First-principles data

crystal, symmetry, case, method, calculated E_gap [eV]
tetragonal lithium barium copper oxide (LiBa2CuO4), P4/mmm, -, PBEsol+DMFT, 1.5
monoclinic Cl2Se2Th, C2/m, ε_biax = -1.5% in the (001) plane, rVV10, 0.7
orthorhombic Cd3Hg2S4Te, Imm2, ε_biax = -1.5% in the (100) plane, r²SCAN, 0.3
tetragonal intermetallic ScIrRhAl, I-4m2, -, HSE06, 0.0
tialite (Al2O5Ti), -, -, DD-r²SCANH, 5.9
orthorhombic intermetallic NiRh2, Immm, in the unit cell of IrRh2, HSE06, 0.0
RuNi2AgAl4, P4/mmm, -, HISS+SOC, 0.0
monoclinic GaInSSe2, Cc, -, TASK, 2.3
InGa2AlAs4, Pmm2, +0.8% biaxial strain in the (100) plane, HSE06, 1.1
monoclinic BIn4P3Sb2, Cm, -, HSE06, 0.6
trigonal As2In3N, P3m1, ε_biax = +1% in the (10-10) plane, PBEsol, 0.0
tetragonal zirconium silver arsenide (Zr2AgAs4), P-4m2, -, HSE12s+SOC, 0.0